Computed values

gas-phase negative ion formation via e⁻ + TiCl2Br → TiClBr⁻ + Cl
functional: r2SCAN-D4//ωB97X-D3(BJ)
remark: not checked against measurements; a ground state's spin is unsure
0 K thermochemical limit for the reaction: 3.22 eV